First-principles data

r2SCAN+rVV10 run on Co2Ge3O8 in C2/m, (100) surface, 9.5 Å film finished: magnetic moment = 0.46 μB per atom